First-principles data

* Sn₃S₄Se₂ in R3, 2D sheet, 2 layers: MS-PBEl (remark: doubtful) IP 6.21 eV